MgNiP in P63/mmc by SevenNet-l3i5 (machine-learned potential) => elastic constant C44 19.62 GPa, Poisson's ratio (Hill average) 0.366, longitudinal speed of sound in a polycrystal 5.577 km/s, transverse speed of sound in a polycrystal 2.561 km/s, elastic Debye temperature 348.5 K
CaInN in P4/nmm by MS-B86bl => formation energy -0.45 eV per atom
Fe2SrSb2 in P-3m1, No. 164 by MS-B86bl => volume 24.7 Å³ per atom
HfRb2Br4I2 in C2/m, No. 12, uniaxial strain ∥ [010]: +1.2% by SCAN => calculated smallest direct gap 3.126 eV
Ga3NiLa in I4mm, No. 107 by r²SCAN => lowest optical phonon at the zone centre (negative if imaginary) 84.37 cm⁻¹
Sc4As3S in Cmmm, No. 65, (001)-plane biaxial strain: -2% by MS-PBEl => density of states within about 0.2 eV of the Fermi level 0.219 states/eV per atom
Ir2CaAs2 in I4/mmm, No. 139 by r²SCAN => lowest optical phonon at the zone centre (negative if imaginary) 95.82 cm⁻¹
FeRuTiGe in F-43m, No. 216, uniaxial strain ∥ [001]: +1.5% by TASK => calculated band gap 0.24 eV
SnCo2Y in I4/mmm, No. 139, in the YRh2Sn lattice by GGA-PBEsol => lowest optical phonon at the zone centre (negative if imaginary) 98.69 cm⁻¹
Cu3Pt in Pmmm, No. 47 by r²SCAN (remark: without LO-TO splitting) => highest zone-center phonon frequency 237 cm⁻¹
MoBa3O6 in C2/m, No. 12, (001)-plane biaxial strain: +0.75% by GGA-PBEsol => static dielectric constant 47.4
Al2Ga2PAs3 in R3m, No. 160 by LDA => formation energy -0.43 eV per atom
SnLaNaO4 in P4/nmm, No. 129 by MACE-MPA-0 (machine-learned potential) => elastic constant C44 26.11 GPa, Poisson's ratio (Hill average) 0.345, longitudinal speed of sound in a polycrystal 5.216 km/s, transverse speed of sound in a polycrystal 2.535 km/s, elastic Debye temperature 344.2 K
Sc2InC in R-3m by GGA-PBEsol => resistivity times mean free path, ρλ (in the basal plane) 17.85 10⁻¹⁶ Ω m², resistivity times mean free path, ρλ (along c) 100.5 10⁻¹⁶ Ω m²
Na2K4AsP in P-6m2, No. 187 by LDA => mean electron effective mass 0.13 electron masses
Ga7NP3Sb3 in R3m, No. 160 by GGA-PBEsol => formation energy -0.08 eV per atom